{"formula": "Al at the Rh(111)/Ti(0001) coincidence interface", "case": "solute on the most compressed Rh position, 1 solute per 1.00 nm² of interface area, 16:13 surface unit-cell matching, 13.9° relative rotation, Ti strains 1.6% and 1.6%", "xc": "r2SCAN", "remark": "not checked against measurements; an idealized interface, with no sites tried inside the Ti", "segregation energy ΔE_seg from a bulk Rh substitutional site (negative if bound) [eV]": 0.11}
{"formula": "niobium at the coincidence-lattice interface of rhodium (111) with the oxygen-terminated (0001) face of α-quartz SiO2", "case": "most open Rh site substituted (one solute per 0.81 nm²), 13:4 commensurate cells, misorientation 13.9°, SiO2 strains -1.5% and -1.5%", "xc": "r2SCAN", "remark": "not checked against measurements; an idealized interface, with no sites tried inside the SiO2; may depend strongly on the coverage", "segregation energy ΔE_seg from a bulk Rh substitutional site (negative if bound) [eV]": -0.53}
{"formula": "fcc Rh symmetric tilt Σ5 (210)/[001] GB with In solute", "case": "solute on the Rh site 1.8 Å away from the interface plane, boundary area of 0.81 nm² per solute atom", "xc": "r2SCAN", "remark": "this method missed its lab check", "segregation energy ΔE_seg from a bulk Rh substitutional site (negative if bound) [eV]": -0.52}
{"formula": "Ru at the Rh(111)‖3C-SiC(111) coincidence interface, SiC being Si-terminated", "case": "one solute per 0.75 nm² of interface, lattice-matched at 4:3 surface cells with a 30° twist, mismatch strain of 0.7% and 0.7% taken up by SiC", "xc": "r2SCAN", "remark": "not checked against measurements; an idealized interface, with no sites tried inside the SiC", "minimum segregation energy over all sites, relative to a substitutional site in bulk Rh (negative if bound) [eV]": 0.00}
{"formula": "Cr at the Rh/TiN coincidence phase boundary with (111) planes facing each other and Ti-terminated TiN", "case": "one solute per 1.00 nm² of interface, lattice-matched at 16:13 surface cells with a 13.9° twist, mismatch strain of -0.4% and -0.4% taken up by TiN", "xc": "PBEsol", "remark": "not checked against measurements; an idealized interface, with no sites tried inside the TiN", "minimum segregation energy over all sites, relative to a substitutional site in bulk Rh (negative if bound) [eV]": 0.17}
{"formula": "Ta at the coincidence interface of Rh(111) with bcc Ta(110)", "case": "one solute atom per 0.75 nm², matched at 6:5 surface cells, rotated by 19.5°, Ta strained by -0.4% and -2.4%", "xc": "RPBE", "remark": "not checked against measurements; an idealized interface, with no sites tried inside the Ta", "minimum segregation energy over all sites, relative to a substitutional site in bulk Rh (negative if bound) [eV]": 0.05}
{"formula": "Pd at the Rh(111)/β-Si3N4(0001) coincidence interface", "case": "substituting for Rh 0.9 Å from the interface plane, one solute atom per 1.56 nm², matched at 25:3 surface cells, rotated by 30°, Si3N4 strained by 2% and 2%", "xc": "r2SCAN", "remark": "not checked against measurements; an idealized interface, with no sites tried inside the Si3N4", "segregation energy ΔE_seg from a bulk Rh substitutional site (negative if bound) [eV]": -0.40}
{"formula": "Zn segregant at the Al-terminated Rh(111)/α-Al2O3(0001) coincidence interface", "case": "most open Rh site substituted (one solute per 0.75 nm²), 3:1 commensurate cells, misorientation 30°, Al2O3 strains -2.2% and -2.2%", "xc": "r2SCAN", "remark": "not checked against measurements; an idealized interface, with no sites tried inside the Al2O3; the cell's two interfaces act on each other across the thin layer; the host has moments that may be an artifact", "segregation energy ΔE_seg from a bulk Rh substitutional site (negative if bound) [eV]": -0.19}